Computed values

HSE06 predicts that Sr2CdSeO6 (No. 225) (on the lattice of Ba2CdSeO6) has a calculated VBM–CBM gap of 1.73 eV.

PET-OMat-S (machine-learned potential) predicts that intermetallic Pd2Au8InSn (No. 2) (-0.75% biaxial strain in the (001) plane) has a V/N of 18.1 A^3/atom.

rev-vdW-DF2 predicts that NbMo3S2Se6 (No. 156) has a V/N of 20.1 A^3/atom.

r²SCAN gives Na2ScTiO4 (sodium scandium titanium oxide) (No. 10) a ΔH_f of -2.93 eV atom⁻¹.

When BaO (phase not stated) at ambient pressure is measured, the electron mass is 0.59 m_e (600 K, Hall mobility). LDA gives B8 barium oxide (at 4 GPa) a m_e* of 0.49 m₀.

vdW-DF2 gives MgLa4Ag2Zn (R-3m) a ΔH_f of -0.31 eV atom⁻¹.

HSE06 predicts that CaAuZn3 (I4mm) has a ΔH_f of -0.36 eV atom⁻¹.

HSE06 gives Sn2Ge (tin germanide) (No. 225) a V/N of 27.7 A^3/atom.

PBEsol gives Ag2ZnSiS2Te2 (No. 5) a ΔH_f of -0.25 eV atom⁻¹.

HSE12 predicts that ZrNi2Si2 (zirconium nickel silicide) (No. 139) (+1% biaxial strain in the (100) plane) has a calculated VBM–CBM gap of 0.00 eV.

r²SCAN predicts that Sb4MnSe8 (No. 166) has a near-Fermi-level density of states (DOS, window half-width ≈ 0.4 eV) of 0.393 states/eV per atom, a spin polarisation in the vicinity of the Fermi level of 9.60 % and a highest spin magnetic moment among all atomic sites of 4.253 Bohr magnetons.

PET-OMAD-S (machine-learned potential) gives intermetallic ScPt2Cu (No. 123) a V/N of 14.8 A^3/atom.

PBEsol predicts that Mo5Al2C3 (molybdenum aluminum carbide) (No. 166) has a near-Fermi-level density of states (DOS, window half-width ≈ 0.2 eV) of 0.662 states/eV per atom.

r²SCAN predicts that intermetallic TaCrPt6 (No. 187) has a Debye characteristic temperature from elastic data of 288.3 K.

MACE-MPA-0 (machine-learned potential) predicts that intermetallic Co4AgFe (No. 25) has a modulus of rigidity (Hill average) of 59.80 GPa, an E_Hill of 158.4 GPa, a polycrystalline Poisson's ratio ν (Hill average) of 0.324, a longitudinal acoustic velocity (polycrystalline average) of 5.087 km/s, a transverse elastic wave velocity in the polycrystal of 2.594 km/s and a Debye characteristic temperature from elastic data of 373.5 K.

r2SCAN+D3(BJ) predicts that AsOFCl2 (No. 14) (remark: doubtful) has a direction-averaged hole mass m_h (harmonic mean) of 5.946 m₀.